Calculated properties

Crystal	Symmetry	System	Functional	Remark	Result
Ca0.5Sc0.5Cu2Si2	I4/mmm	random alloy	r²SCAN	-	heat of mixing 7.1 meV atom⁻¹; mixing enthalpy interaction parameter 0.141 eV per shared site; density 4.92 g/cc; relative excess volume V^E/V_Vegard -0.1 %
tritin octafluoride	#14	O_F defect, Wyckoff 4e, x = 0.31, y = 0.04, z = 0.14	r2SCAN+rVV10 with HSE06 band edges	-	unpaired electron number in the q = +1 state 0.00; unpaired electron number in the q = 0 state 1; unpaired electron number in the q = -1 state 0.00
Zr3Zn3N	#227	Au at infinite dilution	r²SCAN	it replaces Zn; with a chemical potential of -0.44 eV for the replaced atom	impurity solution energy relative to its pure element -1.01 eV
chalcopyrite CdSnP2	I-42d	Cd migration by the interstitial mechanism, charge: 2, path: the easiest that leads in all three directions	r2SCAN+rVV10 on a learned potential's paths	-	3D migration barrier 0.47 eV
In3AsSe6	P-1	Sn on As's site	r2SCAN+rVV10 with HSE06 band edges	-	emission bandwidth at 300 K for hole capture by a center of charge -1 0.30 eV
CdIn4As4Se	#160	Cr_In defect, site at 0 0 0.4, multiplicity 3, Wyckoff letter a	r2SCAN+rVV10 with HSE06 band edges	-	(+1/0) charge transition level above the VBM 0.23 eV; (+1/0) charge transition level below the CBM 0.21 eV
antimony trioxide	#56	Sn_Sb defect	r2SCAN with HSE06 band edges	-	unpaired electron number in the q = +1 state 0.00; unpaired electron number in the q = 0 state 1; unpaired electron number in the q = -1 state 0.00
UPdSb	#194	(10-10) surface, top layer PdSb, then 2 U	r²SCAN	-	atom-projected moment m of the U atoms closest to the surface 2.72 Bohr magnetons
Ru4Si3	Pnma	(100) surface, ending in Ru (out of Ru3Si) over Ru (out of Ru3Si), Si, half a plane of Ru2Si2, Ru2Si (out of Ru3Si), Ru2Si (out of Ru3Si) and Si	r²SCAN	-	specific surface energy 2.52 J m⁻²
Sc2SeS	R3m	-	r²SCAN	-	ΔH_f -1.98 eV/atom
Sc3SnB	#221	neutral V_Sn defect, Sn-rich chemical potentials	r²SCAN	-	defect formation energy 4.47 eV
zinc-blende InP	F-43m	N on P's site next to a vacancy of In	HSE	N_P–v_In(+3) can rearrange into a lower defect; the host may rearrange around N_P–v_In(+3); N_P–v_In can rearrange into a lower defect; v_In(0) can rearrange into a lower defect; the host may rearrange around v_In(0); v_In can rearrange into a lower defect	binding energy (energy cost of separating the pair) for N_P^{×} + V_In^{×} + 3 h⁺ ⇌ (N_P-V_In)^{•••} 2.03 eV
orthorhombic bismuth triborate	-	N_O defect, 4a site, fractional coordinates 0.02, 0.87, 0.73, growth limit where the defect forms most readily	r2SCAN with HSE06 band edges	-	formation energy in the +1 charge state with the Fermi level at the valence band maximum 1.75 eV; formation energy in the 0 charge state with the Fermi level at the valence band maximum 2.53 eV; formation energy in the -1 charge state with the Fermi level at the valence band maximum 4.54 eV
Mg3Fe4V6O24	#2	(0 2 1) surface, top layer a half-occupied layer of O, then O, O, O, O, a half-occupied layer of O and O	r2SCAN+U	-	specific surface energy 0.60 J m⁻²
cubic scandium oxide	-	Si_O defect	DD-RSH-CAM	further charges may be stable	(+4/+3) charge transition level above the VBM 4.58 eV; (+4/+3) charge transition level below the CBM 2.71 eV; (+3/0) charge transition level above the VBM 4.75 eV; (+3/0) charge transition level below the CBM 2.53 eV; (0/-1) charge transition level above the VBM 5.86 eV; (0/-1) charge transition level below the CBM 1.43 eV
Ba4Ga2O7	#14	V_Ba defect, Wyckoff 4e, x = 0.25, y = 0.55, z = 0.79	r2SCAN with HSE06 band edges	-	(+2/+1) charge transition level above the VBM 0.18 eV; (+2/+1) charge transition level below the CBM 4.86 eV; (-1/-2) charge transition level above the VBM 1.39 eV; (-1/-2) charge transition level below the CBM 3.66 eV
CdZn4Te4Se	#44	vanadium-on-Zn substitution, 4d position, fractional coordinates 0, 0.4, 0.03	r2SCAN+rVV10 with HSE06 band edges	-	300 K emission peak width (FWHM) for capture of a CBM electron by the +1 charge state 0.27 eV
SiC	-	O migration by the vacancy mechanism, 3C, on C's site, paired with a vacancy of C, charge +2	RPA+ on r2SCAN's orbitals	this method missed its lab check	migration energy E_m for 3D transport 5.08 eV
CaGa2As2	#194	(0001) surface, top layer Ga, then As	r²SCAN	-	empty surface state depth below E_C 0.46 eV; isotropic part of the surface stress tensor (positive for tension) -0.8 N/m
Ag2BeSnS4	#82	Be_Sn defect, growth conditions most conducive to defect formation	r2SCAN with HSE06 band edges	further charges may be stable	formation energy in the -2 charge state with the Fermi level at the valence band maximum 3.58 eV
heidornite (Na2Ca3B5O8(SO4)2(OH)2Cl)	-	Li_Ca defect, Wyckoff site 4e at 0, 0.39, 0.25, growth conditions giving the lowest defect formation energy	r2SCAN with HSE06 band edges	further charges may be stable	formation energy in the 0 charge state with the Fermi level at the valence band maximum 1.78 eV; formation energy in the -1 charge state with the Fermi level at the valence band maximum 3.72 eV
Ni5Si	Cmmm	(010) surface, ending in 2 Ni over 2 Ni	r²SCAN	-	vacuum work function 4.91 eV
α-NaFeO2-type SrHfN2	-	H_i defect, growth conditions most conducive to defect formation	r2SCAN with HSE06 band edges	-	formation energy in the +1 charge state with the Fermi level at the valence band maximum 0.01 eV; formation energy in the 0 charge state with the Fermi level at the valence band maximum 1.20 eV; formation energy in the -1 charge state with the Fermi level at the valence band maximum 3.00 eV
FeSO4	Pnma	(100) surface, ending in half a plane of Fe over 3 O, from the bulk band edges	HSE	-	ionization potential (IP) 6.38 eV
MnCo2Al3	#123	(0 0 1) surface, top layer Al, then Co	r²SCAN	-	vacuum work function 3.61 eV
CoGa2F9	#12	(1 0 0) surface, top layer a half-occupied layer of F, then Ga, from the bulk band edges	r2SCAN+U	-	ionization potential (IP) 10.49 eV
Mg3Hg2Se5	#119	(1110) surface, top layer Mg3Hg2Se5, then Mg3Hg2Se5, from the bulk band edges	r2SCAN+rVV10	-	electron affinity 4.81 eV
Ta8CN7	#225	(3 1 1) surface, top layer N (out of CN3), then a half-occupied layer of Ta, a half-occupied layer of N and 4 Ta and, on the other side, top layer a half-occupied layer of N, then a half-occupied layer of Ta, CN2 (out of CN3) and 4 Ta	r²SCAN	-	mean direction-averaged surface stress (tensile positive) 3.2 N/m
Sc2CF2	#166	-	r2SCAN+rVV10	-	electron affinity of an isolated layer 3.70 eV; single-layer thickness (outermost atoms, center to center) 4.78 angstrom; single-layer strain on separation from the parent crystal 0.0 %; interlayer d-spacing of the bulk 7.05 angstrom; shortest interlayer contact 2.95 angstrom
alpha-NbO2	I41/a	C on O's site, site 16f at 0.01 0.37 0.99	DD-RSH-CAM	further charges may be stable; The perfect crystal gains by a distortion that a defect or a carrier set off in another calculation, so it is probably unstable at 0 K, and these numbers are for the undistorted form	ZPL position for hole capture by a center of charge -1 0.92 eV; E_rel (h⁺ capture at q = -1) 0.56 eV; mean phonon energy ħω for hole capture at q = -1 62 meV; lower bound on the Huang–Rhys factor S for hole capture in charge state -1 9.0; classical barrier for nonradiative hole capture in charge state -1 0.06 eV
Cu2ZnSiTe2S2	#5	(0 0 1) surface, top layer a half-occupied layer of Zn, then Te, from the bulk band edges	HSE	-	electron affinity 3.79 eV
La3Pd5Si	#74	(0 1 1) surface, top layer LaSi, then LaPd2	r²SCAN	-	vacuum work function 3.01 eV